First-principles data

optB86b-vdW run on CdInAlO4 (space group Imma), under biaxial strain of +4.5% in the (001) plane, other dimensions fixed finished: hole mass (harmonic mean over directions) = 1.747 m_e
DFT (PBE) run on ordered In0.5Sc0.5N (space group P3m1) (remark: doubtful) finished: hole mass (harmonic mean over directions) = 0.585 m_e
DFT (PBEsol) run on Sc3In3AlN7 (space group Cm), +2% (001) biaxial strain finished: hole mass (harmonic mean over directions) = 0.754 m_e, energy relative to the unstrained cell = 11.34 meV/atom, mean in-plane stress, positive in tension = 8.016 GPa
GFN1-xTB (tight binding) run on ordered Ge0.2Si0.8C (space group I-4), with the lattice vectors of SnSi4C5 finished: hole mass (harmonic mean over directions) = 0.699 m_e
rSCAN run on GdGa3O6 (space group Cm), with the lattice vectors of InGa3O6 finished: hole mass (harmonic mean over directions) = 1.313 m_e, largest spin moment on one atom = 6.744 μB
DFT-LDA run on InAl2B2N5 (space group R3m) finished: hole mass (harmonic mean over directions) = 0.693 m_e
DFT (PBE) run on Sc2Ge2Se5 (space group P-3m1) finished: hole mass (harmonic mean over directions) = 0.601 m_e
DFT-LDA run on CuAsCl4 (space group C2/m) (remark: doubtful: the gap is so narrow that the bands may be inverted) finished: hole mass (harmonic mean over directions) = 1.602 m_e
r2SCAN meta-GGA run on ordered Sc0.625Al0.375N (space group P-6m2) finished: hole mass (harmonic mean over directions) = 0.406 m_e
DFT (PBE) run on YAl3O6 (space group Pm) finished: hole mass (harmonic mean over directions) = 2.768 m_e
GLLB-SC run on Ta3VO10 (space group Pm) finished: hole mass (harmonic mean over directions) = 3.006 m_e
GLLB-SC run on beta-disodium disulfide (space group P63/mmc) finished: hole mass (harmonic mean over directions) = 1.266 m_e
PBE+D3(BJ) run on MgCdZnO3 (space group P3m1), +1.5% uniaxial strain parallel to [1-100] (remark: doubtful) finished: hole mass (harmonic mean over directions) = 1.183 m_e
PBEsol+D3(BJ) run on SiGe5N8 (space group Pm), +3% biaxial strain in the (001) plane finished: hole mass (harmonic mean over directions) = 1.258 m_e
revPBE run on ordered Ga0.5Al0.5P (space group P-4m2), +0.5% (001) biaxial strain finished: hole mass (harmonic mean over directions) = 0.277 m_e
DFT (PBE) run on Sr2ZrTiO6 (space group P4/mmm) (remark: doubtful) finished: hole mass (harmonic mean over directions) = 1.264 m_e
r2SCAN meta-GGA run on La4LuSc3O12 (space group P-1), +1% uniaxial strain along [001] (remark: doubtful) finished: hole mass (harmonic mean over directions) = 1.159 m_e
r2SCAN meta-GGA run on ScInGa2S6 (space group P-3m1) finished: hole mass (harmonic mean over directions) = 0.188 m_e
DFT (PBE) run on Cs2SnCdI6 (space group P4/m) finished: hole mass (harmonic mean over directions) = 0.312 m_e
SCAN run on Sr2SO5 (space group C2/m) (remark: doubtful) finished: hole mass (harmonic mean over directions) = 2.203 m_e
DFT (PBE) run on Zn2GeSiN4 (space group Pc), -1% uniaxial strain along [001] finished: hole mass (harmonic mean over directions) = 1.099 m_e, energy relative to the unstrained cell = 0.892 meV/atom, uniaxial stress, positive in tension = -2.469 GPa
r2SCAN meta-GGA run on LiPbBr3 (space group Pm-3m) finished: hole mass (harmonic mean over directions) = 0.165 m_e
DFT (PBEsol) run on HfGeSi2O8 (space group Pm) finished: hole mass (harmonic mean over directions) = 1.617 m_e, shear modulus (Hill average) = 147.7 GPa, Young's modulus (Hill average) = 371.1 GPa
PBE+D3(BJ) run on Cd5ZnS6 (space group R3), under biaxial strain of -3% in the (0001) plane, other dimensions fixed finished: hole mass (harmonic mean over directions) = 0.371 m_e
SCAN run on Pb2HfTiO6 (space group P4mm), +2% (001) biaxial strain finished: hole mass (harmonic mean over directions) = 0.577 m_e, energy relative to the unstrained cell = 8.102 meV/atom, mean in-plane stress, positive in tension = 4.830 GPa
r2SCAN meta-GGA run on ordered Cd0.5Zn0.5S (space group P3m1), +1.2% (10-10) biaxial strain finished: hole mass (harmonic mean over directions) = 0.576 m_e, energy relative to the unstrained cell = 2.027 meV/atom, mean in-plane stress, positive in tension = 1.310 GPa
DFT (PBE) run on Hf2ZrTiO8 (space group P-4m2), at a pressure of 1.5 GPa (remark: doubtful: the differences between the cells may be largely numerical noise or rounding) finished: hole mass (harmonic mean over directions) = 1.213 m_e
RPBE run on cubic barium zirconium oxide (space group Pm-3m), -3% (001) biaxial strain (remark: doubtful) finished: hole mass (harmonic mean over directions) = 1.311 m_e
DFT (PBE) run on Ge2As2Te5 (space group P-3m1), at 1 GPa (remark: doubtful: the gap is so narrow that the bands may be inverted) finished: hole mass (harmonic mean over directions) = 0.039 m_e
mBJ run on bismuth iron oxide (space group P4mm) (remark: doubtful) finished: hole mass (harmonic mean over directions) = 3.759 m_e
GLLB-SC run on ordered AlSe0.625S0.375 (space group Pm), +1.6% (001) biaxial strain finished: hole mass (harmonic mean over directions) = 0.557 m_e
LAK run on TaNbO5 (space group P2/m), +1% biaxial strain in the (100) plane finished: hole mass (harmonic mean over directions) = 1.780 m_e